ordered GaSe0.5S0.5, two-dimensional (2D) nanosheet, +4.5% biaxial strain in its plane | PBE+D3(BJ) (remark: doubtful) | electron affinity: 4.4 eV
tetragonal palladium(II) oxide (space group P4_2/mmc) | PET-OMat-S (machine-learned potential) | elastic constant C44: 33.97 GPa | Poisson's ratio (Hill average): 0.383 | longitudinal speed of sound in a polycrystal: 5.163 km/s | transverse speed of sound in a polycrystal: 2.245 km/s | elastic Debye temperature: 322.3 K
rock-salt manganese(II) telluride | LDA (VWN) (remark: not the ground state) | density of states within about 0.2 eV of the Fermi level: 0.763 states/eV per atom | mean Fermi velocity: 4.819 10⁵ m/s | spin polarisation near the Fermi level: -30.80 % | largest spin moment on one atom: 4.104 μB; vs expt.: MnTe (NiAs type, P63/mmc): ordered moment 5 μB (for Mn)
Sr2TiSnO6 (space group P4/mbm) | PBE | volume: 13 Å³/atom